First-principles data

Q: What does harmonic transition-state theory on optB88-vdW//rev-vdW-DF2 give for the reaction Pt(CH3)3(Cp)* → Pt(CH3)3* + (Cp)* on Si-terminated PtSi(011) (axes b < a < c) precovered with 5.7 I per nm² (1.58 nm² cell) (remark: the same calculation in rev-vdW-DF2 missed its lab check on clean surfaces' barriers; the surface itself rearranges; the layer rearranges into a higher form than its reference, and a lower one may exist; may be too fast, as any rise to the separated fragments isn't counted)?
A: The log10 of the forward rate constant in s⁻¹ (200 °C) is 0.8, the log10 of the forward rate constant in s⁻¹ (300 °C) is 2.6, the log10 of the forward rate constant in s⁻¹ (400 °C) is 4.0 and the log10 of the reaction probability per collision from the gas (300 °C, if the layer doesn't block it) is -10.6.

Q: What does optB88-vdW//rev-vdW-DF2 give for the reaction 3/2 ScCp2Cl(g) → Sc(s) + 1/2 ScCl3(g) + 15/2 C2H2(g) (remark: this method missed its lab check, putting depositions too far uphill)?
A: The electronic reaction energy is 19.75 eV, the reaction free energy with each gas at 1 bar (200 °C) is 13.71 eV, the reaction free energy with each gas at 1 bar (300 °C) is 12.60 eV and the reaction free energy with each gas at 1 bar (400 °C) is 11.48 eV.

Task: estimate the r²SCAN+rVV10 result for the reaction O-H* + SiH3(NsBu2) → O-SiH3* + HNsBu2 (first ligand exchange; NsBu2 = di-sec-butylamido) on amorphous SiO2 with 4.1 OH per nm² (1.45 nm² cell) (remark: one patch of a glass that a learned potential made).
Answer: change in the cell's outward dipole (after the step, with any gaseous product gone, from the surface before the step) 0.09 e Å

Q: What does r²SCAN give for Sn interstitial migration in tungsten mononitride (WN) (space group Pm3̄m)?
A: The Bader charge of Sn (in the lowest state) is 1.48 e, the magnetic moment of Sn (in the lowest state) is 0 μB, the relaxation volume (in the lowest state) is 12.7 Å³ and the shortest Sn-N distance (in the lowest state) is 2.12 Å.

Q: What does r²SCAN+rVV10 give for the band of the antisymmetric W-F stretch of F bonded to Mo and W (mixed with the Mo-F stretch of F bonded to Mo and W; one mode per cell) at the reacting site after the step WF4* → WF3* + F* (earlier: WF6 dissociates at its bond to F, then the fragment gives F to the face) on adsorbate-free Mo(110) (lateral cell size 1.1 nm²) (remark: not checked against measurements; the product may have lower forms)?
A: The infrared intensity (per cell, field normal to the surface) is 0.3 km/mol.

Task: estimate the PBEsol with a finer k-mesh on r²SCAN+rVV10 geometries result for a ferroelectric Pca2_1 ZrO₂(001) film sandwiched between N-terminated VN(111) electrodes under short-circuit conditions (thickness: 8 cation planes, electrodes: VN (B1) strained to the film, model: abrupt single-domain, P reference: cubic fluorite) (remark: the same calculation in HSE06 missed its lab check; the electrode is strained by up to 5.0%; an electrode reconstructed).
Answer: electron barrier (interface that the polarization points toward) 2.48 eV and hole barrier (interface that the polarization points toward) 1.40 eV

Q: What does HSE give for the point defect Cu_Al in α-alumina (space group R3̄c) (M_tot = 2 μ_B at q = 0, M_tot = 1 μ_B at q = -1)?
A: The mass-weighted displacement ΔQ between the charge states (0/-1) is 1.41 amu^½ Å and the largest displacement of an atom between the charge states (0/-1) is 0.11 Å.

Q: What does RPBE on rescaled r²SCAN geometries give for O interstitial migration in Ti₂AlN (space group P6₃/mmc) (remark: not checked against measurements)?
A: The migration barrier for diffusion in three dimensions (without zero-point energy) is 5.05 eV and the migration barrier for diffusion in three dimensions (with zero-point energy from r2SCAN) is 5.05 eV.

Q: What does PBEsol on r²SCAN geometries give for V solute in niobium disilicide (NbSi₂) (space group P6₂22) (chemical potentials bounded by the elemental phases or spontaneous vacancy formation, competing compounds not considered) (remark: the same calculation in r2SCAN missed its lab check; this route is in doubt)?
A: The equilibrium activation energy of diffusion by Nb vacancies, from its most stable site (Nb-rich) is 8.71 eV and the equilibrium activation energy of diffusion by Nb vacancies, from its most stable site (Si-rich) is 6.73 eV.

Task: estimate the DD-RSH-CAM result for the point defect Moᵢ in Al₇BN₈ (space group Cm) (ordered alloy) (remark: a lower state may be missing; less sure for a partly filled d or f shell; a charge may not be stable; the carriers may be the host's own; this method missed its lab check).
Answer: transition level above valence band (-1/-2) 5.07 eV, transition level below conduction band (-1/-2) 0.82 eV, transition level above valence band (-2/-3) 5.26 eV and transition level below conduction band (-2/-3) 0.63 eV

Task: estimate the rev-vdW-DF2 result for the reaction Ir(MeCp)(cod)* + O* → Ir(cod)* + cyclo[C(CH3)(O)CHCHCHCH]* on Ir(111) precovered with 5.0 O per nm² (1.61 nm² cell, cod: 1,5-cyclooctadiene) (remark: this method missed its lab check on clean surfaces' barriers; the barrier may be too high, as the path starts above the reactants' lowest state; the path may rise further; only an estimate, as no saddle converged).
Answer: activation barrier from the separately adsorbed reactants 2.36 eV

Task: estimate the PBE0-D3(BJ) on r²SCAN+rVV10 geometries result for the reaction Si-H + HBr → Si-Br + H2 of one molecule with one Si-H bond in amorphous Si₄₀C₄₄H₆₀ (SiC:H, [H] = 42 at.%) (at a representative 1.48 Å bond, Si site with 1 H, 1 C and 2 Si, departing H bonded to 1 Si) (remark: the same calculation in r2SCAN+rVV10 missed its lab check on reaction energies; the glass is a bond-switching model; includes a lasting rearrangement of the glass).
Answer: reaction energy (from the free gas and the empty glass, with the by-product removed to the gas, negative if favourable) -0.09 eV

Q: What does HSE06//r²SCAN+rVV10 give for initially clean m-WO₃(001) with an adsorbed HCl density of 1.8 × 10¹⁴ cm⁻² (lateral cell area of 1.08 nm²)?
A: The highest occupied level of the slab's upper half (relative to vacuum) is -8.36 eV and the lowest unoccupied level of the slab's upper half (relative to vacuum) is -6.22 eV.

Task: estimate the HISS result for the point defect Pt_In in zincblende indium phosphide (M_tot = 3 μ_B at q = 0, M_tot = 2 μ_B at q = -1) (remark: the spin is unsure; from an extrapolated curve; such barriers missed their lab check, and real ones can be far lower).
Answer: classical capture barrier from the configuration-coordinate curves (hole capture at charge -1) 0.52 eV

Task: estimate the r²SCAN result for the As_Si-Nᵢ complex in diamond cubic silicon (space group Fd3̄m) (M_tot = 0 μ_B at q = +2, M_tot = 1 μ_B at q = +1) (remark: one charge is never the lowest (negative U); the pair isn't bound at some charges; one charge would lose its carrier to a band; such values missed their lab check).
Answer: emission width at 0 K (electron capture at charge +2) 0.07 eV

Task: estimate the PBE0-D3(BJ)/SMD//B3LYP-D4 result for the aqueous cleavage of the Si-N bond of Si(OH)3-N(SiH3)2 (a cluster model of silicon nitride) by H2O2 (keeping its O-O bond) (3 further explicit waters, etchant at 1 mol/L, associative path) (remark: this method missed its lab check).
Answer: Gibbs energy of the reactant complex relative to the separated reactants (25 °C) 13.7 kJ/mol, Gibbs energy of the first intermediate relative to the separated reactants (adduct, 25 °C) 77.4 kJ/mol, Gibbs energy of the second transition state relative to the separated reactants (H transfer, 25 °C) 97.2 kJ/mol, Gibbs energy of the second intermediate relative to the separated reactants (adduct, 25 °C) 53.9 kJ/mol, Gibbs energy of the third transition state relative to the separated reactants (Si-N breaks, 25 °C) 58.4 kJ/mol and Gibbs energy of the product complex relative to the separated reactants (25 °C) 12.3 kJ/mol